Computed values

According to MACE-MPA-0 (machine-learned potential), CsRbInBiI6 in #146 (remark: doubtful) has a ΔE_mix vs. R3 Cs2InBiI6 and R3 Rb2InBiI6 of 0.859 meV per atom.